According to HSE06 (relaxed in HSE06), F occupying the oxygen site in a-InGaZnO4 cooled from the melt at 270 K/ps (at an O site originally bonded to Ga at 1.88 Å, In at 2.08 Å, Zn at 2.28 Å, In at 2.36 Å) (remark: a learned potential made the glass; not checked against measurements; one site in one model; includes a lasting rearrangement of the glass) has a Fermi level, counted upwards from the conduction band minimum, at which the ion takes two electrons and parts into a neutral O vacancy and a distant ion (charge +1) of 0.23 eV.